[LAK] Bi₄Ce₃Pd₃ (space group No. 220): net magnetization = 0.0 μ_B/atom
[revPBE+D3] BeAl6O10 (space group P21/c): theoretical minimum direct band gap = 5.50 eV